First-principles data

According to PBEsol on rescaled r2SCAN geometries, F trapped at a vacancy of V in VSi2 in P6_222 (F next to 3 Si, including the vacancy's formation, F taken from F2 gas, removed V referred to the pure element) (remark: not checked against measurements) has an energy of solution ΔE_sol (ZPE not included) of 1.96 eV and a solution energy with zero-point vibrational energy (ZPVE) evaluated at the r2SCAN level of 1.98 eV.
According to r2SCAN+rVV10, one Ar atom in amorphous HfAl2O5 (at one cell's lowest site, centred 2.11 Å from the nearest atom of the undisturbed glass, closest contact Ar to O 2.59 Å) (remark: not checked against measurements; a learned potential made the glass; bonds of the glass change) has a solution energy E_sol (gas-phase reference, negative = bound) of 1.83 eV and a ZPE correction to E_sol of 0.04 eV.
At the PBEsol on r2SCAN geometries level, a substitutional ruthenium impurity at the scandium site in ScAl in Pm-3m (remark: not checked against measurements; may not be converged with the cell's size) shows a heat of solution of ruthenium (references: bulk Ru and bulk Sc) of 0.60 eV.
According to r2SCAN, a lithium interstitial in W2C in P-31m (remark: not checked against measurements) has a dissolution energy of Li, referenced to bulk Li of 2.76 eV.
According to r2SCAN, a substitutional gold impurity at the aluminum site in V2AlC in P6_3/mmc (remark: not checked against measurements) has a heat of solution of gold (references: bulk Au and bulk Al) of 0.53 eV.
At the PBEsol on rescaled r2SCAN geometries level, a nitrogen interstitial in WSi2 in I4/mmm (most stable site, N next to 2 Si and 2 W, N taken from N2 gas) (remark: not checked against measurements) shows an energy of solution ΔE_sol (ZPE not included) of 2.71 eV and a solution energy with zero-point vibrational energy (ZPVE) evaluated at the r2SCAN level of 2.76 eV.
According to r2SCAN+rVV10, one triplet O2 molecule in SiOₓ (amorphous, x = 1.75, cell formula Si40O70) (at one cell's lowest site, centred 3.24 Å from the nearest atom of the undisturbed glass, closest contact O to O 3.17 Å) (remark: not checked against measurements; the glass is a bond-switching model; the search can miss sites where the gas takes an electron or reacts) has a solution energy E_sol (gas-phase reference, negative = bound) of -0.31 eV and a ZPE correction to E_sol of 0.01 eV.
At the optB86b-vdW on r2SCAN geometries level, a rhenium interstitial in HfB2 in P6/mmm (remark: not checked against measurements; may not be converged with the cell's size; it pushes an atom of B off its site) shows a dissolution energy of Re, referenced to bulk Re of 11.79 eV.
At the r2SCAN level, P trapped at a vacancy of Rh in RhSi in Pnma (P next to 5 Rh and 3 Si, one Si atom moved from its own site to a site of Rh, including the vacancy's formation, P taken from P2 gas, removed Rh referred to the pure element) (remark: not checked against measurements) shows an energy of solution ΔE_sol (ZPE not included) of 2.16 eV and an E_sol (with ZPE) of 2.20 eV.
At the PBEsol on r2SCAN geometries level, a substitutional bismuth impurity at the zirconium site in ZrSi2 in Cmcm (remark: not checked against measurements) shows a heat of solution of bismuth (references: bulk Bi and bulk Zr) of 5.72 eV.
According to optB86b-vdW on r2SCAN geometries, an iron substitutional in Ta in P4_2/mnm (the lowest of the inequivalent sites) (remark: not checked against measurements) has a dissolution energy of Fe, referenced to bulk Fe of -0.19 eV.
At the RPBE on rescaled r2SCAN geometries level, Ar trapped at a vacancy of Ta in TaC in Fm-3m (Ar next to 6 C and 12 Ta, including the vacancy's formation, Ar taken from Ar gas, removed Ta referred to the pure element) (remark: not checked against measurements) shows an energy of solution ΔE_sol (ZPE not included) of 11.67 eV and a solution energy with zero-point vibrational energy (ZPVE) evaluated at the r2SCAN level of 11.73 eV.
According to PBEsol on r2SCAN geometries, a substitutional silver impurity at the aluminum site in Ru2Al3 in I4/mmm (the lowest of the inequivalent sites, rich limits set by the pure elements or spontaneous vacancies, ignoring other compounds) (remark: not checked against measurements) has a defect formation energy of dissolved Ag, Ru-rich chemical potentials, bulk Ag reference of 1.33 eV and a defect formation energy of dissolved Ag, Al-rich chemical potentials, bulk Ag reference of 2.44 eV.
At the r2SCAN level, a bismuth substitutional in W in Pm-3n (the lowest of the inequivalent sites) (remark: not checked against measurements) shows a dissolution energy of Bi, referenced to bulk Bi of 3.79 eV.
At the PBEsol on r2SCAN geometries level, interstitial Al in amorphous La2Hf2O7 (charge +3, Fermi level at mid-gap, mean over cells' lowest sites) (remark: not checked against measurements; a learned potential made the glass) shows a dissolution energy relative to bulk Al of -3.14 eV and a solution energy referenced to the isolated Al atom of -6.95 eV.
According to DD-PBE0 on r2SCAN geometries, Ca interstitial in hydrogenated amorphous silicon (a-Si:H, 10 at.% H) (charge 0, mean over cells' lowest sites) (remark: not checked against measurements; a learned potential made the glass; the glass settled further in some cells) has a solution energy referenced to the isolated Ca atom of -3.28 eV.
According to r2SCAN on r2SCAN+rVV10 geometries, one Ar atom in GeO2 glass (at one cell's lowest site, centred 3.15 Å from the nearest atom of the undisturbed glass, closest contact Ar to O 3.17 Å) (remark: not checked against measurements; a learned potential made the glass) has a solution energy E_sol (gas-phase reference, negative = bound) of -0.06 eV.
At the r2SCAN level, an argon interstitial in Mo3Si in Pm-3n (most stable site, Ar next to 3 Mo and 2 Si, Ar taken from Ar gas) (remark: not checked against measurements; the small cell strains the interstitial, raising its energy) shows an energy of solution ΔE_sol (ZPE not included) of 13.85 eV and an E_sol (with ZPE) of 13.91 eV.
At the HSE06 on r2SCAN geometries level, interstitial Ir in amorphous Si2N2O (charge +2, Fermi level at mid-gap, mean over cells' lowest sites) (remark: not checked against measurements; a learned potential made the glass; the guest binds to a flaw of the glass in some cells) shows a solution energy referenced to the isolated Ir atom of -1.00 eV.
At the r2SCAN level, an extra Ni atom in amorphous SnO2 (charge +3, Fermi level at mid-gap, mean over cells' lowest sites) (remark: not checked against measurements; a learned potential made the glass) shows a dissolution energy relative to bulk Ni of -3.06 eV and a solution energy referenced to the isolated Ni atom of -7.65 eV.
According to r2SCAN, interstitial Ir in amorphous La2O3 (charge +2, Fermi level at mid-gap, mean over cells' lowest sites) (remark: not checked against measurements; a learned potential made the glass; the glass settled further in some cells) has a dissolution energy relative to bulk Ir of 1.59 eV and a solution energy referenced to the isolated Ir atom of -5.52 eV.
According to r2SCAN+rVV10 on rescaled r2SCAN geometries, interstitial I in Ni3Si in Pm-3m (most stable site, I taken from HI with release of H2) (remark: not checked against measurements; the lowest interstitial has a host atom off its site, which may take a high barrier to reach; the whole cell distorts with the interstitial, so it may depend much on the cell's size; the small cell strains the interstitial, raising its energy) has an energy of solution ΔE_sol (ZPE not included) of 7.86 eV and a solution energy with zero-point vibrational energy (ZPVE) evaluated at the r2SCAN level of 7.88 eV.
According to RPBE on r2SCAN geometries, a substitutional scandium impurity at the tantalum site in Ta5N6 in P6_3/mcm (the lowest of the inequivalent sites) (remark: not checked against measurements) has a heat of solution of scandium (references: bulk Sc and bulk Ta) of -2.60 eV.
According to rev-vdW-DF2 on r2SCAN+rVV10 geometries, one NO molecule in SiO2 glass of ordinary density modelled by the bond-switching method (at one cell's lowest site, centred 2.8 Å from the nearest atom of the undisturbed glass, closest contact N to O 2.82 Å) (remark: not checked against measurements; the glass is a bond-switching model; the search can miss sites where the gas takes an electron or reacts) has a solution energy E_sol (gas-phase reference, negative = bound) of -0.26 eV.
At the r2SCAN level, Pd on C's site in Mo2C in Pbcn (remark: not checked against measurements) shows a heat of solution of palladium (references: bulk Pd, diamond-phase carbon) of 5.42 eV.
At the r2SCAN level, a substitutional lanthanum impurity at the aluminum site in IrAl in Pm-3m (remark: not checked against measurements; the ideal crystal is unstable in this method) shows a heat of solution of lanthanum (references: bulk La and bulk Al) of 4.66 eV.
At the PBEsol on r2SCAN geometries level, interstitial Zr in amorphous Cu50Ta50 (relaxed from the largest voids, mean over sites) (remark: not checked against measurements; a learned potential made the glass) shows a dissolution energy relative to bulk Zr of 0.45 eV.
According to RPBE on r2SCAN geometries, a substitutional molybdenum impurity at the niobium site in Nb4N3 in I4/mmm (the lowest of the inequivalent sites) (remark: not checked against measurements) has a heat of solution of molybdenum (references: bulk Mo and bulk Nb) of 1.05 eV.
At the PBEsol on r2SCAN geometries level, Os on Ta's site in TaSi2 in P6222 (rich limits set by the pure elements or spontaneous vacancies, ignoring other compounds) (remark: not checked against measurements) shows a defect formation energy of dissolved Os, Ta-rich chemical potentials, bulk Os reference of 1.25 eV and a defect formation energy of dissolved Os, Si-rich chemical potentials, bulk Os reference of -0.50 eV.
According to HSE06 on r2SCAN geometries, interstitial Mn in amorphous Si2N2O (charge 0, mean over cells' lowest sites) (remark: not checked against measurements; a learned potential made the glass; the guest binds to a flaw of the glass in some cells; the glass settled further in some cells) has a solution energy referenced to the isolated Mn atom of -2.03 eV.
At the r2SCAN level, interstitial Rh in amorphous Si2N2O (charge 0, mean over cells' lowest sites) (remark: not checked against measurements; a learned potential made the glass; the guest binds to a flaw of the glass in some cells) shows a dissolution energy relative to bulk Rh of 1.90 eV and a solution energy referenced to the isolated Rh atom of -3.51 eV.
According to r2SCAN, Os on Au's site in AuAl2 in Fm-3m (remark: not checked against measurements) has a heat of solution of osmium (references: bulk Os and bulk Au) of 0.62 eV.